SnPbCd₂Br₄I₄ (space group No. 2), +2.25% biaxial strain in the (100) plane, other dimensions held / r2SCAN+rVV10 / directional harmonic mean hole mass ⟨1/mh*⟩⁻¹ 1.214 m0 / strain energy 4.078 meV per atom / half-trace of the in-plane stress tensor (compression negative) 0.760 GPa
Cd₂Pb₄I₁₁Br (space group No. 6) / DFT-LDA / directional harmonic mean hole mass ⟨1/mh*⟩⁻¹ 0.729 m0
LiBSe₂ (space group No. 122) / GGA-PBEsol / directional harmonic mean hole mass ⟨1/mh*⟩⁻¹ 0.363 m0 / median optical excitation energy 5.762 eV
strontium niobium oxide (Sr₃Nb₂O₈) (space group No. 166) / mBJ / directional harmonic mean hole mass ⟨1/mh*⟩⁻¹ 2.815 m0
barium aluminum niobate (space group No. 225), +2% biaxial strain in the (111) plane / mBEEF (remark: doubtful: the result may have an error that comes from the set-up or the analysis) / directional harmonic mean hole mass ⟨1/mh*⟩⁻¹ 1.360 m0
α-Al₄SiC₄, -1% biaxial strain in the (0001) plane / r²SCAN / directional harmonic mean hole mass ⟨1/mh*⟩⁻¹ 1.048 m0 / strain energy 3.570 meV per atom / half-trace of the in-plane stress tensor (compression negative) -5.150 GPa
AgBC4N4 (space group P-43m), +0.8% uniaxial strain along [001] / DFT-LDA (remark: doubtful) / directional harmonic mean hole mass ⟨1/mh*⟩⁻¹ 5.385 m0
SiH₈ (space group No. 119), at 2 GPa / rev-vdW-DF2 / directional harmonic mean hole mass ⟨1/mh*⟩⁻¹ 1.828 m0
silver aluminum disulfide (space group No. 33), -1.5% uniaxial strain along [001] / GGA-PBEsol / directional harmonic mean hole mass ⟨1/mh*⟩⁻¹ 0.815 m0 / strain energy 1.293 meV per atom / uniaxial stress σ (positive in tension) -1.309 GPa
zinc scandium tin oxide (ZnSc₂SnO₆) (space group No. 146) / DFT-LDA / directional harmonic mean hole mass ⟨1/mh*⟩⁻¹ 1.803 m0
lanthanum niobium sulfide (LaNbS₄) (space group No. 88) / r²SCAN / directional harmonic mean hole mass ⟨1/mh*⟩⁻¹ 1.134 m0
Ba2ZnO3 (space group Immm), -1% uniaxial strain along [100] / GLLB-SC (remark: doubtful) / directional harmonic mean hole mass ⟨1/mh*⟩⁻¹ 1.743 m0
CaGaAsO (space group No. 186), +0.75% shear strain between [0001] and [1-100] / DFT-LDA / directional harmonic mean hole mass ⟨1/mh*⟩⁻¹ 0.194 m0
cuprous cyanide (space group No. 160) / r2SCAN+D3(BJ) / directional harmonic mean hole mass ⟨1/mh*⟩⁻¹ 2.173 m0 / elastic constant C11 19.21 GPa / elastic constant C12 8.47 GPa / elastic constant C13 14.87 GPa / elastic constant C33 648.5 GPa
rubidium germanium trichloride (space group No. 31) / r²SCAN / directional harmonic mean hole mass ⟨1/mh*⟩⁻¹ 1.672 m0 / relative total energy (R3̄ phase taken as zero) 37.09 meV per atom
Ba3SnTe4 (space group Pmm2) / GAM (remark: doubtful) / directional harmonic mean hole mass ⟨1/mh*⟩⁻¹ 0.616 m0
Cs₂CoSeSF (space group No. 8), +1% uniaxial strain along [11-20] / r2SCAN+rVV10 (remark: doubtful) / directional harmonic mean hole mass ⟨1/mh*⟩⁻¹ 3.195 m0
Sr2Ti2SnO8 (space group C2/m) / r²SCAN (remark: doubtful) / directional harmonic mean hole mass ⟨1/mh*⟩⁻¹ 1.842 m0
Ag₂AlInS₂Te₂ (space group No. 5) / r²SCAN (remark: doubtful) / directional harmonic mean hole mass ⟨1/mh*⟩⁻¹ 0.315 m0
magnesium tin hydride (MgSnH₆) (space group No. 148) / GGA-PBEsol / directional harmonic mean hole mass ⟨1/mh*⟩⁻¹ 1.062 m0 / shear modulus (VRH average) 24.30 GPa / VRH-averaged elastic modulus E 54.10 GPa / elastic constant C11 49.52 GPa / elastic constant C12 -1.40 GPa
C₁₄H₁₂N₂O₄ (space group No. 2) / r2SCAN+D3(BJ) (remark: doubtful: the cell may not be fully relaxed) / directional harmonic mean hole mass ⟨1/mh*⟩⁻¹ 3.748 m0
cesium copper phosphide (CsCu₂P) (space group No. 141), at 1 GPa / WC / directional harmonic mean hole mass ⟨1/mh*⟩⁻¹ 0.742 m0
potassium scandium selenide (KScSe₂) (space group No. 156) / r²SCAN (remark: doubtful) / directional harmonic mean hole mass ⟨1/mh*⟩⁻¹ 0.488 m0
cesium magnesium cadmium phosphide (CsMg₃CdP₃) (space group No. 25) / r²SCAN / directional harmonic mean hole mass ⟨1/mh*⟩⁻¹ 1.348 m0 / shear modulus (VRH average) 21.30 GPa / VRH-averaged elastic modulus E 52.62 GPa / Poisson's ratio (Voigt–Reuss–Hill average) 0.235 / longitudinal wave velocity of the polycrystalline aggregate 4.278 km/s
t-lanthanum orthovanadate / GGA-PBEsol (remark: doubtful) / directional harmonic mean hole mass ⟨1/mh*⟩⁻¹ 1.492 m0
wurtzite copper(I) hydride, +2.4% biaxial strain in the (0001) plane, other dimensions held / PBEsol+D3 / directional harmonic mean hole mass ⟨1/mh*⟩⁻¹ 0.453 m0
In3P2As (space group I-4m2) / rSCAN / directional harmonic mean hole mass ⟨1/mh*⟩⁻¹ 0.124 m0
C₁₀H₆F₆N₂O₂ (space group No. 2), at 4 GPa / rVV10 / directional harmonic mean hole mass ⟨1/mh*⟩⁻¹ 2.855 m0
filled beta-cristobalite-type CsTaN₂ / mBJ (remark: doubtful) / directional harmonic mean hole mass ⟨1/mh*⟩⁻¹ 0.637 m0
Ba₄SnGe₃O₁₂ (space group No. 1), +2% biaxial strain in the (001) plane / GGA-PBEsol / directional harmonic mean hole mass ⟨1/mh*⟩⁻¹ 2.842 m0 / half-trace of the in-plane stress tensor (compression negative) 2.017 GPa
zinc hafnium selenide (Zn₂HfSe₄) (space group No. 121) / MS1 / directional harmonic mean hole mass ⟨1/mh*⟩⁻¹ 0.828 m0
Mg₄Hg₂SeTe₅ (space group No. 8) / GGA-PBEsol / directional harmonic mean hole mass ⟨1/mh*⟩⁻¹ 0.239 m0